According to r²SCAN+rVV10, CaTiO₃ perovskite, Ca site shared with 1 Bi and 1 K per 8 formula units (lowest arrangement found, stress-free, space group Pmm2) (remark: not checked against measurements; functionals give different space groups) has an effective coordination number of Bi of 6, a largest displacement of Bi from its ideal site of 0.48 Å, a mean bond length of K of 2.769 Å, a shortest bond of K of 2.570 Å, an effective coordination number of K of 11.4 and a largest displacement of K from its ideal site of 0.11 Å. According to r²SCAN+rVV10, perovskite CaTiO₃ with 1 Bi and 1 Li both substituting for Ca per 8 formula units (lowest arrangement found, stress-free, space group Pm) (remark: not checked against measurements) has an effective coordination number of Bi of 7.7, a largest displacement of Bi from its ideal site of 0.36 Å, a mean bond length of Li of 2.078 Å, a shortest bond of Li of 2.043 Å, an effective coordination number of Li of 3.9 and a largest displacement of Li from its ideal site of 0.65 Å.